Task: estimate the r²SCAN result for Lu5C2Cl9 (P-1).
Answer: bulk modulus B 38 GPa